DFT results

We ran BEEF-vdW on rev-vdW-DF2 geometries on an ordered monolayer of the thiol C12H23F3S (R-SH → RS* + H*, R = 12,12,12-trifluorododecyl, H* on a surface anion) on bare monoclinic HfO2(-111) substrate (molecules packed at 2.29 per nm², 1 to a cell) (remark: not checked against measurements) and found that its per-molecule reaction energy ΔEr (from the uncoated surface and gaseous reactant, ΔEr < 0 favorable) is -1.97 eV.
When an ordered monolayer of the amine C4H11N (R-NH2 → RNH2*, R = butyl) on TiO2(101) (anatase, clean surface) (molecules packed at 3.45 per nm², 2 to a cell) is calculated with r2SCAN+rVV10 on rev-vdW-DF2 geometries (remark: not checked against measurements), the per-molecule reaction energy ΔEr (from the uncoated surface and gaseous reactant, ΔEr < 0 favorable) is -1.58 eV.
We ran BEEF-vdW on rev-vdW-DF2 geometries on an ordered monolayer of the phosphonic acid C6H6F9O3P (R-PO(OH)2 → RPO3H* + ½ H2, R = 1H,1H,2H,2H-perfluorohexyl) on bare Cu(111) surface (molecules packed at 2.6 per nm², 1 to a cell) (remark: not checked against measurements) and found that its per-molecule reaction energy ΔEr (from the uncoated surface and gaseous reactant, ΔEr < 0 favorable) is -1.06 eV and its work function of the bare surface is 4.99 eV.
When an ordered monolayer of the thiol C4H10S (R-SH → RS* + H*, R = butyl, H* on a surface anion) on bare wurtzite ZnO(10-10) (molecules packed at 2.98 per nm², 1 to a cell) is calculated with r2SCAN+rVV10 on rev-vdW-DF2 geometries (remark: not checked against measurements), the per-molecule reaction energy ΔEr (from the uncoated surface and gaseous reactant, ΔEr < 0 favorable) is -2.36 eV.
We ran r2SCAN+rVV10 on rev-vdW-DF2 geometries on an ordered monolayer of the carboxylic acid C3H6O2 (R-COOH → RCOO* + H*, R = ethyl, H* on a surface anion) on bare α-Al2O3(0001) (3.41 molecules per nm², 2 per cell) (remark: not checked against measurements; a surface atom has sunk, which raises the work function, and another form may be as low) and found that its per-molecule reaction energy ΔEr (from the uncoated surface and gaseous reactant, ΔEr < 0 favorable) is -2.54 eV.
We ran r2SCAN+rVV10 on rev-vdW-DF2 geometries on an ordered monolayer of the carboxylic acid C7H6O2 (R-COOH → RCOO* + ½ H2, R = phenyl) on bare Co(0001) surface (molecules packed at 3.81 per nm², 2 to a cell) (remark: not checked against measurements) and found that its per-molecule reaction energy ΔEr (from the uncoated surface and gaseous reactant, ΔEr < 0 favorable) is -1.42 eV and its work function of the bare surface is 5.12 eV.
When an ordered monolayer of the alkyne C6H10 (Si-H* + R-C≡CH → Si-CH=CHR*, R = butyl) on Si(111), with one H on each top Si atom (3.13 molecules per nm², 2 per cell) is calculated with r2SCAN+rVV10 on rev-vdW-DF2 geometries (remark: not checked against measurements), the per-molecule reaction energy ΔEr (from the uncoated surface and gaseous reactant, ΔEr < 0 favorable) is -2.34 eV.
When an ordered monolayer of the phosphonic acid C10H6F17O3P (R-PO(OH)2 → RPO3H* + ½ H2, R = 1H,1H,2H,2H-perfluorodecyl) on bare W(110) surface (molecules packed at 2.83 per nm², 1 to a cell) is calculated with r2SCAN+rVV10 on rev-vdW-DF2 geometries (remark: not checked against measurements), the per-molecule reaction energy ΔEr (from the uncoated surface and gaseous reactant, ΔEr < 0 favorable) is -3.33 eV and the work function of the bare surface is 5.03 eV.
When an ordered monolayer of the phosphonic acid C12H27O3P (R-PO(OH)2 → RPO3* + H2, R = dodecyl) on clean TiN(100) surface (molecules packed at 3.2 per nm², 2 to a cell) is calculated with r2SCAN+rVV10 on rev-vdW-DF2 geometries (remark: not checked against measurements), the per-molecule reaction energy ΔEr (from the uncoated surface and gaseous reactant, ΔEr < 0 favorable) is -4.30 eV and the work function of the bare surface is 2.79 eV.
We ran r2SCAN+rVV10 on rev-vdW-DF2 geometries on an ordered monolayer of the phosphonic acid C8H19O3P (R-PO(OH)2 → RPO3H* + ½ H2, R = octyl) on bare Mo(110) surface (molecules packed at 3.58 per nm², 1 to a cell) (remark: not checked against measurements) and found that its per-molecule reaction energy ΔEr (from the uncoated surface and gaseous reactant, ΔEr < 0 favorable) is -3.45 eV and its work function of the bare surface is 4.76 eV.
When an ordered monolayer of the thiol C12H10S (R-SH → RS* + H*, R = biphenyl-4-yl, H* on a surface anion) on bare Cu2O(111) (3.23 molecules per nm², 1 per cell) is calculated with optB88-vdW on rev-vdW-DF2 geometries (remark: not checked against measurements; a non-stoichiometric surface may be more stable; includes a rearrangement of the surface), the per-molecule reaction energy ΔEr (from the uncoated surface and gaseous reactant, ΔEr < 0 favorable) is -2.82 eV.
We ran BEEF-vdW on rev-vdW-DF2 geometries on an ordered monolayer of the phosphonic acid C10H6F17O3P (R-PO(OH)2 → RPO3H* + ½ H2, R = 1H,1H,2H,2H-perfluorodecyl) on bare Au(111) surface (molecules packed at 2.75 per nm², 1 to a cell) (remark: not checked against measurements; without the herringbone reconstruction) and found that its per-molecule reaction energy ΔEr (from the uncoated surface and gaseous reactant, ΔEr < 0 favorable) is -0.86 eV and its work function of the bare surface is 5.37 eV.
When an ordered monolayer of the alcohol C8H18O (R-OH → RO* + ½ H2, R = octyl) on bare Ru(0001) surface (molecules packed at 5.29 per nm², 1 to a cell) is calculated with rev-vdW-DF2 (remark: not checked against measurements), the per-molecule reaction energy ΔEr (from the uncoated surface and gaseous reactant, ΔEr < 0 favorable) is -1.31 eV, the energy change per unit area on reaction of the gas with the uncoated surface (negative if energy is released) is -6.9 eV/nm² and the work function of the bare surface is 5.34 eV.
When an ordered monolayer of the carboxylic acid C12H24O3 (R-COOH → RCOO* + H*, R = 11-hydroxyundecyl, H* on a surface anion) on bare monoclinic WO3(001) (1.84 molecules per nm², 1 per cell) is calculated with r2SCAN+rVV10 on rev-vdW-DF2 geometries (remark: not checked against measurements; protons moved, so the layer isn't quite the equation's product), the per-molecule reaction energy ΔEr (from the uncoated surface and gaseous reactant, ΔEr < 0 favorable) is -2.22 eV.
We ran r2SCAN+rVV10 on rev-vdW-DF2 geometries on an ordered monolayer of the phosphonic acid C12H27O3P (R-PO(OH)2 → RPO3H* + ½ H2, R = dodecyl) on bare Ta(110) surface (molecules packed at 3.72 per nm², 2 to a cell) (remark: not checked against measurements) and found that its per-molecule reaction energy ΔEr (from the uncoated surface and gaseous reactant, ΔEr < 0 favorable) is -4.05 eV and its work function of the bare surface is 5.00 eV.
We ran rev-vdW-DF2 on an ordered monolayer of the aminosilane C22H49NSi (O-H* + R-SiMe2(NMe2) → O-SiMe2R* + HNMe2, R = octadecyl) on SiO2(0001) (α-quartz, 9.7 geminal SiOH/nm²) (molecules packed at 3.25 per nm², 2 to a cell) (remark: not checked against measurements) and found that its per-molecule reaction energy ΔEr (from the uncoated surface and gaseous reactant, ΔEr < 0 favorable) is -1.35 eV and its energy change per unit area on reaction of the gas with the uncoated surface (negative if energy is released) is -4.4 eV/nm².